crystal  space group  case  method  remark  theoretical occupied-unoccupied gap [eV]
antiperovskite Sr3SnO  Pm-3m, No. 221  Si-for-Sn substitution, 1/7 substitution  rev-vdW-DF2  -  0.000
ordered Si0.5Sn0.5  Pmm2, No. 25  neutral vacancy on the Si sublattice (site 3 of 6), 24-atom supercell  DFT-r2SCAN  -  0.000
CuGa3As2Se2  P-4m2, No. 115  Cd-for-Cu substitution, 1/4 substitution  GAM  -  0.000
tetragonal tungstia  P4/ncc, No. 130  Ir-for-W substitution, 1/8 substitution  r²SCAN+rVV10  doubtful: the moment doesn't fit the electron count, so bands are partly filled on this k-mesh  0.000